{"formula": "Ta3GaN", "sg": "Cmcm", "xc": "DFT (r2SCAN)", "volume [Å³ per atom]": 14.3}
{"formula": "BiSb₃Se₆", "sg": "Pmc2₁", "xc": "r2SCAN+rVV10", "net magnetic moment μ [μB/atom]": 0.00}
{"formula": "Ca₃Pd", "sg": "Pnma", "xc": "DFT (r2SCAN)", "net magnetic moment μ [μB/atom]": 0.00}
{"formula": "low kalsilite (KAlSiO₄)", "xc": "diffusion Monte Carlo on cohesion (with LDA's fixed nodes)", "diffusion Monte Carlo cohesive energy [eV atom⁻¹]": 5.962}
{"formula": "CaLaPt8B2", "sg": "P6/mmm", "xc": "DFT (r2SCAN)", "shear modulus μ [GPa]": 70, "elastic modulus [GPa]": 186}
{"formula": "Mn₃CoSi", "sg": "P2₁3", "xc": "DFT (r2SCAN)", "volume [Å³ per atom]": 12.4}
{"formula": "LaRuSi2", "sg": "P21/m", "xc": "DFT (r2SCAN)", "ρ_calc [g/cm³]": 6.43, "energy relative to competing phases [meV per atom]": -25, "E_coh per atom [eV atom⁻¹]": 5.77, "D(EF) [per eV per atom]": 0.42}
{"formula": "V₃GaC", "sg": "Cmcm", "xc": "DFT (r2SCAN)", "shear modulus μ [GPa]": 93, "elastic modulus [GPa]": 240}